Simulation summary

hybrid DFT (HSE06) run on BiInS2 (#12), under an applied pressure of 6 GPa finished: computed band gap E_g = 0.00 eV